We ran DFT-PBEsol on K$_{2}$PdS$_{2}$ [Pbam] and found that its E$_{f}$ is -0.93 eV/atom.
When CoNi$_{4}$Si$_{10}$ [I4/m] is calculated with OFR2 (remark: doubtful: it includes the strain energy of another functional's geometry), the E$_{f}$ is -0.41 eV/atom.
We ran rev-vdW-DF2 on MgZn3S2Te2 [Pm] (remark: doubtful: it includes the strain energy of another functional's geometry) and found that its E$_{f}$ is -0.69 eV/atom.
We ran DFT-PBEsol on Lu$_{2}$Pd$_{6}$Sc$_{3}$Y [Immm] and found that its E$_{f}$ is -0.88 eV/atom.
We ran DFT-r2SCAN on Cu2CoRhAl7 [C2] and found that its E$_{f}$ is -0.40 eV/atom.
We ran r2SCAN+D3(BJ) on an ultrathin sheet of O$_{7}$SeTe$_{2}$ [Pmn2$_{1}$] (1L) and found that its E$_{f}$ is -0.83 eV/atom.
We ran DFT-PBEsol on AgCu$_{3}$Rh$_{3}$ [Cmcm] and found that its E$_{f}$ is 0.11 eV/atom.
When LaMg$_{2}$Pd [Cmcm] is calculated with SevenNet-l3i5 (machine-learned potential), the E$_{f}$ is -0.54 eV/atom.
We ran r2SCAN+D3(BJ) on Rh3In [Pmmn] and found that its E$_{f}$ is -0.19 eV/atom.
When a sheet of BiSeI [P21/m] (1 layer) is calculated with PBEsol+D3(BJ) (remark: doubtful: it includes the strain energy of another functional's geometry), the E$_{f}$ is -0.45 eV/atom.
When F$_{3}$Nb$_{2}$O$_{2}$ [C2/c] is calculated with DFT-HSE06 (remark: doubtful: it includes the strain energy of another functional's geometry), the E$_{f}$ is -2.86 eV/atom.
When Sc2ZrPd [P4/mmm] is calculated with DFT-PBEsol, the E$_{f}$ is -0.44 eV/atom.